First-principles data

TiMo2AlN4 (P3m1)
functional: PET-OMAD-S (machine-learned potential)
remark: without LO-TO splitting
ω_max(Γ): 791 1/cm

Mg₃BeSeTe₃ (#25)
functional: HSE06
remark: without LO-TO splitting
ω_max(Γ): 440 1/cm

ordered HfTa₀.₅Nb₀.₅Ge (#71)
functional: r²SCAN
remark: without LO-TO splitting
ω_max(Γ): 281 1/cm

Zr₂AlSb₃ (#115)
functional: PBEsol
remark: without LO-TO splitting
ω_max(Γ): 289 1/cm

Sr2TlTaO6 (C2/m)
functional: MACE-MPA-0 (machine-learned potential)
remark: without LO-TO splitting
ω_max(Γ): 725 1/cm

LaZnSi (#194)
functional: LDA
remark: without LO-TO splitting
ω_max(Γ): 336 1/cm

CaAuRuSi₂ (#119)
functional: MACE-MPA-0 (machine-learned potential)
remark: without LO-TO splitting
ω_max(Γ): 358 1/cm

TiPtAu (#107)
functional: MACE-MPA-0 (machine-learned potential)
remark: without LO-TO splitting
ω_max(Γ): 216 1/cm

Mg₂AuZn₃ (#166)
functional: BLYP
remark: without LO-TO splitting
ω_max(Γ): 267 1/cm

InAuSb₂ (#156)
functional: PBEsol
remark: without LO-TO splitting
ω_max(Γ): 172 1/cm

Au₃ZnGa₂ (#123)
functional: PBEsol
remark: without LO-TO splitting
ω_max(Γ): 159 1/cm

BaCdOSe (P63mc), +0.75% biaxial strain in the (0001) plane
functional: LDA
remark: without LO-TO splitting
ω_max(Γ): 517 1/cm